Calculated properties

formula; system; method; remark; result
the reaction HfH(cyclo[CCHCHCHCH])Cl* → Hf(cyclo[CCHCHCHCH])Cl* + H* on Hf/N-terminated HfN(100); -; harmonic transition-state theory on RPBE//rev-vdW-DF2; -; "log10 of the rate constant of the forward reaction in s⁻¹ at 200 °C 2.1; log10 of the rate constant of the forward reaction in s⁻¹ at 300 °C 4.1; log10 of the rate constant of the forward reaction in s⁻¹ at 400 °C 5.5; lg(k_rev/s⁻¹) at 300 °C, site-normalised, unit coverages 8.7"
I–H bond scission in adsorbed HI on Mo(321) with an I precoverage of 6.3 × 10^14 cm⁻²; in-plane cell area 1.11 nm²; harmonic transition-state theory on RPBE//rev-vdW-DF2; "an adsorbed state may be short-lived; the reactant is unbound in this method, so this means little"; "log10 of the rate constant of the forward reaction in s⁻¹ at 200 °C 12.2; log10 of the rate constant of the forward reaction in s⁻¹ at 300 °C 12.3; log10 of the rate constant of the forward reaction in s⁻¹ at 400 °C 12.4"
surface reaction RhCl(PF3)2(ads) + H(ads) → Rh(PF3)2(ads) + HCl(ads) on Rh(111) bearing 5.1 preadsorbed H per nm²; in-plane cell area 1.57 nm²; harmonic transition-state theory on optB88-vdW//rev-vdW-DF2; "the same calculation in rev-vdW-DF2 missed its lab check on clean surfaces' barriers; it may split as it lands; the barrier may be too low, as DFT didn't follow the whole path; DFT didn't follow the whole path; may be too fast, as any rise to the separated fragments isn't counted"; "log10 of the forward reaction rate per site in s⁻¹ at unit coverages and 200 °C 0.1; log10 of the forward reaction rate per site in s⁻¹ at unit coverages and 300 °C 2.7; log10 of the forward reaction rate per site in s⁻¹ at unit coverages and 400 °C 4.6"
elementary step AlH(CH3)2* → Al(CH3)2* + H* on the Al termination of RuAl(100) at 22.3 nm⁻² Ru precoverage; in-plane cell area 1.07 nm²; harmonic transition-state theory on RPBE//rev-vdW-DF2; "a bond is so stretched that an adsorbate may be little more than its pieces; the program warned about an electronic state; an adsorbed state may be short-lived; it may split as it lands; the layer has a lower arrangement that the search missed; the layer is metastable"; "log10 of the rate constant of the forward reaction in s⁻¹ at 200 °C 10.3; log10 of the rate constant of the forward reaction in s⁻¹ at 300 °C 10.8; log10 of the rate constant of the forward reaction in s⁻¹ at 400 °C 11.2"
surface reaction N2H4(ads) + Cl(ads) → NH2NH(ads) + HCl(ads) on Ru(0001) bearing 5.9 preadsorbed Cl per nm²; in-plane cell area 1.02 nm²; harmonic transition-state theory on rev-vdW-DF2; this method missed its lab check on clean surfaces' barriers; "log10 of the forward reaction rate per site in s⁻¹ at unit coverages and 200 °C -4.4; log10 of the forward reaction rate per site in s⁻¹ at unit coverages and 300 °C -1.3; log10 of the forward reaction rate per site in s⁻¹ at unit coverages and 400 °C 0.9; lg(k_rev/s⁻¹) at 300 °C, site-normalised, unit coverages 6.0"
surface reaction CHOH_ads → HCO_ads + H_ads on tetragonal MoSi2(110) terminated by both Mo and Si atoms; -; harmonic transition-state theory on RPBE//rev-vdW-DF2; -; "log10 of the rate constant of the forward reaction in s⁻¹ at 200 °C 9.4; log10 of the rate constant of the forward reaction in s⁻¹ at 300 °C 10.0; log10 of the rate constant of the forward reaction in s⁻¹ at 400 °C 10.5; lg(k_rev/s⁻¹) at 300 °C, site-normalised, unit coverages 1.5"
CH3N* dissociating to CH2N* + H* on Al/Cu-terminated θ-CuAl2(101); -; harmonic transition-state theory on r²SCAN+rVV10//rev-vdW-DF2; the same calculation in rev-vdW-DF2 missed its lab check on barriers; "log10 of the rate constant of the forward reaction in s⁻¹ at 200 °C -0.7; log10 of the rate constant of the forward reaction in s⁻¹ at 300 °C 1.7; log10 of the rate constant of the forward reaction in s⁻¹ at 400 °C 3.3; lg(k_rev/s⁻¹) at 300 °C, site-normalised, unit coverages 4.6"
Si2H6(ads) → SiH3SiH2(ads) + H(ads) on WSi2(112) (tetragonal, Si termination, O precoverage 12.9 nm⁻²); in-plane cell area 1.24 nm²; harmonic transition-state theory on rev-vdW-DF2; "this method missed its lab check on clean surfaces' barriers; the surface itself rearranges; may include a further rebuilding of the surface"; "log10 of the rate constant of the forward reaction in s⁻¹ at 200 °C -0.8; log10 of the rate constant of the forward reaction in s⁻¹ at 300 °C 1.6; log10 of the rate constant of the forward reaction in s⁻¹ at 400 °C 3.3; lg(k_rev/s⁻¹) at 300 °C, site-normalised, unit coverages 0.2; decadic logarithm of the reactive sticking coefficient at 300 °C in the absence of blocking by the layer -9.8"
reaction Ir(acac)(CO)2* → Ir(acac)(CO)* + CO* on Ir(111) precovered with 5.6 CO per nm²; 1.61 nm² cell, acac: acetylacetonate; harmonic transition-state theory on rev-vdW-DF2; "this method missed its lab check on clean surfaces' barriers; may be too fast, as any rise to the separated fragments isn't counted"; "log10 of the rate constant of the forward reaction in s⁻¹ at 200 °C 7.4; log10 of the rate constant of the forward reaction in s⁻¹ at 300 °C 8.5; log10 of the rate constant of the forward reaction in s⁻¹ at 400 °C 9.3; decadic logarithm of the reactive sticking coefficient at 300 °C in the absence of blocking by the layer 0.0"
reaction Ti(N(CH3)2)3(Cp)* → Ti(cyclo[CCHCHCHCH])(N(CH3)2)3* + H* on Si/Ti-terminated C54-TiSi2(131) (axes a < b < c); -; harmonic transition-state theory on RPBE//rev-vdW-DF2; "an adsorbate's ring lies on the surface, and has nearly left its metal; the barrier may be too low, as DFT didn't follow the whole path; the reactant is unbound in this method, so this means little"; "log10 of the rate constant of the forward reaction in s⁻¹ at 200 °C 11.4; log10 of the rate constant of the forward reaction in s⁻¹ at 300 °C 11.5; log10 of the rate constant of the forward reaction in s⁻¹ at 400 °C 11.7"
decomposition of chemisorbed or physisorbed SiH2 to surface-bound SiH and H on Si/Ti-terminated Ti5Si3(0001); -; harmonic transition-state theory on r²SCAN+rVV10//rev-vdW-DF2; "the same calculation in rev-vdW-DF2 missed its lab check on barriers; run without spin, with rev-vdW-DF2's change with spin added; the program warned about an electronic state; the barrier may be too low, as DFT didn't follow the whole path"; "log10 of the rate constant of the forward reaction in s⁻¹ at 200 °C 10.1; log10 of the rate constant of the forward reaction in s⁻¹ at 300 °C 10.7; log10 of the rate constant of the forward reaction in s⁻¹ at 400 °C 11.1; lg(k_rev/s⁻¹) at 300 °C, site-normalised, unit coverages 2.6"
Pt(acac)2* + O* → Pt(acac)* + CH3C(O)2CHC(CH3)O* on Pt(111); acac: acetylacetonate; harmonic transition-state theory on rev-vdW-DF2; "this method missed its lab check on barriers; the saddle is only one stage's, and another may be higher; DFT didn't follow the whole path"; "log10 of the forward reaction rate per site in s⁻¹ at unit coverages and 200 °C -4.9; log10 of the forward reaction rate per site in s⁻¹ at unit coverages and 300 °C -2.0; log10 of the forward reaction rate per site in s⁻¹ at unit coverages and 400 °C 0.0; lg(k_rev/s⁻¹) at 300 °C, site-normalised, unit coverages 2.8"
decomposition of adsorbed Ni(CH3N(CH2)CH2CH2N(CH3)CH3) to an adsorbed Ni atom and adsorbed CH3N(CH2)CH2CH2N(CH3)CH3 on the Al-terminated (100) surface of NiAl; -; harmonic transition-state theory on optB88-vdW//rev-vdW-DF2; "the same calculation in rev-vdW-DF2 missed its lab check on barriers; the barrier may be far too high, as the top wasn't joined to the reactant; no saddle, as the path falls straight to the products"; "log10 of the rate constant of the forward reaction in s⁻¹ at 200 °C 6.2; log10 of the rate constant of the forward reaction in s⁻¹ at 300 °C 7.4; log10 of the rate constant of the forward reaction in s⁻¹ at 400 °C 8.2; lg(k_rev/s⁻¹) at 300 °C, site-normalised, unit coverages 9.9"
reaction Al(CH3)3* → Al(CH3)2* + CH3* on the Al/Rh termination of RhAl(110) precovered by PF3 at 3.0 per nm²; in-plane cell area 1.01 nm²; harmonic transition-state theory on optB88-vdW//rev-vdW-DF2; "the same calculation in rev-vdW-DF2 missed its lab check on clean surfaces' barriers; a bond is so stretched that an adsorbate may be little more than its pieces; an adsorbed state may be short-lived"; "log10 of the rate constant of the forward reaction in s⁻¹ at 200 °C 12.2; log10 of the rate constant of the forward reaction in s⁻¹ at 300 °C 12.3; log10 of the rate constant of the forward reaction in s⁻¹ at 400 °C 12.4"
the reaction SiH3N(CH3)2* → SiH2N(CH3)2* + H* on Si-terminated NiSi2(111) precovered with 5.2 CH2CHCH2 per nm²; 1.15 nm² cell; harmonic transition-state theory on r²SCAN+rVV10//rev-vdW-DF2; "the same calculation in rev-vdW-DF2 missed its lab check on clean surfaces' barriers; the surface itself rearranges; the layer has a lower arrangement that the search missed; the search may have missed a lower arrangement of the layer; the barrier may be too low, as DFT didn't follow the whole path; may be too fast, as any rise to the separated fragments isn't counted"; "log10 of the rate constant of the forward reaction in s⁻¹ at 200 °C -9.6; log10 of the rate constant of the forward reaction in s⁻¹ at 300 °C -5.9; log10 of the rate constant of the forward reaction in s⁻¹ at 400 °C -3.2"
reaction Pt(CH3)3(Cp)* → Pt(CH3)2(Cp)* + CH3* on Si-terminated PtSi(011) (axes b < a < c) precovered with 17.7 Pt per nm²; in-plane cell area 1.58 nm²; harmonic transition-state theory on RPBE//rev-vdW-DF2; "an adsorbed state may be short-lived; the barrier may be far too high, as the path may not begin at the reactant's lowest pose; may be too fast, as any rise to the separated fragments isn't counted"; "log10 of the rate constant of the forward reaction in s⁻¹ at 200 °C 2.2; log10 of the rate constant of the forward reaction in s⁻¹ at 300 °C 4.3; log10 of the rate constant of the forward reaction in s⁻¹ at 400 °C 5.7"